Computed values

| compound | space group | method | remark | result |
|---|---|---|---|---|
| trigonal HfZr2Ta3N6 | P3m1, #156 | r2SCAN+SOC | - | average DOS within approximately ±0.4 eV of the Fermi level 0.292 states/eV per atom |
| rhombohedral In4BiSb3O8 | R-3m, #166 | HSEsol | doubtful: it includes the strain energy of another functional's geometry | E_mix (ref. InBiO2 and InSbO2, both R-3m) -2.594 meV atom⁻¹ |